Within PBEsol+D3, ZnSnS3 (R-3) is found to have a calculated band gap of 1.26 eV.

Within r2SCAN, Au6Cu5In (001) (P2/m) (slab thickness = 6.6 Å) is found to have a surface energy of 1.24 J/m².

Within r²SCAN-L, a neutral Ga-site vacancy (V_Ga) (next to 3 N and 1 P) in Ga2Al3N2P3 (P1) (supercell of 30 atoms) (remark: doubtful: the moment doesn't fit the electron count, so bands are partly filled on this k-mesh) is found to have a net spin moment of the cell of 1.829 μB and a largest spin moment on one atom of 0.250 μB.

A Ti atom occupying a W lattice site (Ti_W) in ordered ZrW0.5Mo1.5 (R-3m) (1 in every 4 substituted) was studied in r2SCAN, where its density of states within about 0.4 eV of the Fermi level equals 0.629 states/eV per atom.